DFT results

With LAK ΔSCF on r2SCAN geometries, we obtain for a Hf atom (bonded to 5 O at 1.99 to 2.63 Å and 2 Ti at 2.94 to 3.65 Å; 2.8 Å into the orthorhombic Hf0.5Zr0.5O2 from the electrode's outer plane that the polarization points away from) in a stack of TiN(111)/o-Hf₀.₅Zr₀.₅O₂/TiN(111) capacitor (remark: atoms' shifts narrowly missed their lab check; one small model of the interface; the stack's own moments are left out; a final state screened by an electron from the metal, up to 1 eV under the poorly screened one; the oxide's binding energies are probably too high) a difference of the Hf 4f binding energy from that of gaseous HfF4 (the solid's counted from the Fermi level, and the gas's from the vacuum level) of -8.81 eV.